Simulation summary

r2SCAN with HSE06 band edges gives Cu-site Mg in BiCuOSe (space group P4/nmm, No. 129) a (+/0) CTL above the VBM of 1.13 eV and a (+/0) CTL below the CBM of 0.00 eV. HSE06 hybrid DFT predicts that O-site C in BaSi2O5 (space group Pnma, No. 62) (Wyckoff 4c, x = 0.34, y = 0.25, z = 0.04) has a (-/2-) CTL above the VBM of 5.03 eV and a (-/2-) CTL below the CBM of 1.58 eV.